First-principles data

Crystal & Space group & Case & Theory & Remark & E_form [eV atom⁻¹] \\
\hline
Sc2InGaO6 & No. 164 & - & DFT (PBEsol) & - & -2.56 \\
Rb2ZnNiCl6 & No. 164 & - & SevenNet-l3i5 (machine-learned potential) & - & -1.36 \\
Pb6Se5Te & No. 156 & - & SevenNet-0 (machine-learned potential) & - & -0.48 \\
TiMo & No. 65 & - & DFT (PBEsol) & doubtful: it includes the strain energy of another functional's geometry & -0.08 \\
MgLaScO4 & No. 107 & - & DFT (PBE) & doubtful: it includes the strain energy of another functional's geometry & -2.85 \\
ZrSnS3Se & No. 156 & - & DFT (PBE) & doubtful: it includes the strain energy of another functional's geometry & -0.88 \\
Li2ZrSO6 & R3 & - & DFT (PBEsol) & doubtful: two programs disagree under PBEsol & -2.04 \\
In5NP3As & No. 9 & Cc order with 47% unlike pairs & PET-OMat-S (machine-learned potential) & - & -0.11 \\